First-principles data

compound & space group & method & V_MLIP (MLIP-relaxed geometry, not DFT-relaxed) [Å3/atom] & E_f (MLIP energy and geometry, not DFT-relaxed) [eV/atom] & ΔE_MLIP vs. competing phases (MLIP-relaxed, not DFT-relaxed) [meV/atom] \\
\hline
Ni1 O4 Sr2 & I4/mmm & a learned potential, on a structure that the potential relaxed and DFT didn't & 12.54 & -2.207 & 64 \\
As6 K3 Rh4 W2 & I4/mmm & a learned potential, on a structure that the potential relaxed and DFT didn't & 21.11 & -0.449 & 62 \\